adsorbate-free Pt(111) surface, ordered monolayer of the phosphonic acid C6H7O3P (R-PO(OH)2 → RPO3* + H2, R = phenyl), 5 molecules per square nanometre, with 2 in the computational cell / optB88-vdW on rev-vdW-DF2 geometries (remark: not checked against measurements; noisy by about 0.05 eV) / work function of the unfunctionalized surface: 5.98 eV
adsorbate-free Ir(111) surface, ordered monolayer of the thiol C11H24OS (R-SH → RS* + ½ H2, R = 11-hydroxyundecyl), 3.93 molecules per square nanometre, with 1 in the computational cell / BEEF-vdW on rev-vdW-DF2 geometries (remark: not checked against measurements) / work function of the unfunctionalized surface: 5.71 eV
adsorbate-free Cu(110) surface, ordered monolayer of the carboxylic acid C5H10O2 (R-COOH → RCOO* + ½ H2, R = butyl), 3.72 molecules per square nanometre, with 1 in the computational cell / r2SCAN+rVV10 on rev-vdW-DF2 geometries (remark: not checked against measurements) / work function of the unfunctionalized surface: 4.55 eV
adsorbate-free Al(111) surface, ordered monolayer of the sulfonic acid C6H6O3S (R-SO3H → RSO3* + ½ H2, R = phenyl), 4.84 molecules per square nanometre, with 2 in the computational cell / optB88-vdW on rev-vdW-DF2 geometries (remark: not checked against measurements; noisy by about 0.05 eV) / work function of the unfunctionalized surface: 4.21 eV
bare Nb(110), ordered monolayer of the phosphonic acid C8H19O3P (R-PO(OH)2 → RPO3H* + ½ H2, R = octyl), 4.34 molecules per nm², 1 per cell / optB88-vdW on rev-vdW-DF2 geometries (remark: not checked against measurements; noisy by about 0.05 eV) / work function of the unfunctionalized surface: 4.71 eV
bare RuO₂(110) surface, ordered monolayer of the carboxylic acid C7H6O2 (R-COOH → RCOO* + H*, R = phenyl, H* on a surface anion), 3.4 molecules per square nanometre, with 2 in the computational cell / optB88-vdW on rev-vdW-DF2 geometries (remark: not checked against measurements; r2SCAN+rVV10's magnetism here may be an artefact; noisy by about 0.05 eV) / work function of the unfunctionalized surface: 5.76 eV
adsorbate-free W₂N(001) (tetragonal, β-Mo₂N prototype), ordered monolayer of the amine C4H11N (R-NH2 → RNH2*, R = butyl), 5.46 molecules per square nanometre, with 1 in the computational cell / optB88-vdW on rev-vdW-DF2 geometries (remark: not checked against measurements; noisy by about 0.05 eV) / work function of the unfunctionalized surface: 4.23 eV